Computed values

* bare (0001) β-Si3N4, Mo atom (in C5MoO5; bonded to 5 C, and to N and Si of the surface) of reacted Mo(CO)6 (split into C5MoO5 (on N and Si) and CO (on N and Si)), θ = 0.67 nm⁻²: r2SCAN+rVV10 (remark: the surface is metastable, as it has a lower form; other products may be lower) smallest bond length d(Mo–C) 1.97 Å, distance from Mo to its farthest bonded C neighbor 2.46 Å, distance from adsorbate Mo to the bonded surface N atom 2.33 Å, distance from adsorbate Mo to the bonded surface Si atom 2.51 Å, height above the topmost non-hydrogen atom of the adsorbate-free surface 1.6 Å
* bare Ru(0001), Mo atom (bonded to 8 C, and to 4 Ru of the surface) of intact adsorbed Mo(C6H6)2, coverage 0.99 per nm²: r2SCAN+rVV10 (remark: partly dissociated, with a bond stretched by over 18%; at best metastable, as a reacted form is lower) smallest bond length d(Mo–C) 2.23 Å, distance from Mo to its farthest bonded C neighbor 2.44 Å, distance from Mo to the nearest surface Ru atom 2.41 Å, longest adsorbate–surface Mo–Ru bond 3.12 Å, height above the topmost non-hydrogen atom of the adsorbate-free surface 2.1 Å